First-principles data

We ran r2SCAN meta-GGA on an O vacancy with added F near the interface of amorphous SiO2 on amorphous InGaZnO4 (model 2) (1.7 Å into the amorphous SiO2 from interface 1) (remark: one site in one model; one charge is only metastable; a nearby site is lower; a lower state of another sort isn't counted; includes a wider rearrangement of the stack; the same calculation in HSE06 missed its lab check) and found that its transition level above valence band of amorphous InGaZnO4 (+1/-1) is 1.85 eV.